DFT results

O on N's site (0.9 Å outside the electrode's outer plane; nearest its centre are O at 0.0 Å, Hf at 2.1 Å and Ta at 2.2 Å) in a stack of metal-insulator-metal stack (amorphous HfO2, TaN(001) electrodes, O excess of 4.8 atoms/nm²) was studied in PBEsol on r2SCAN geometries (remark: atoms' shifts narrowly missed their lab check; one small model of the interface; the stack has a lower, rebuilt form), where its defect-induced initial-state ΔEB(Ta 4f) for one atom at a distance of 2.6 Å from the defect center equals -0.08 eV, its defect-induced initial-state ΔEB(N 1s) for one atom at a distance of 2.9 Å from the defect center equals 0.01 eV, its defect-induced initial-state ΔEB(Ta 4f) for one atom at a distance of 3.0 Å from the defect center equals -0.27 eV, its defect-induced initial-state ΔEB(O 1s) for one atom at a distance of 3.2 Å from the defect center equals 0.11 eV, its defect-induced initial-state ΔEB(N 1s) for one atom at a distance of 3.2 Å from the defect center equals -0.11 eV and its mean initial-state N 1s core-level shift (CLS) in binding energy due to the defect for 2 atoms at 3.4 Å from its centre equals 0.03 eV.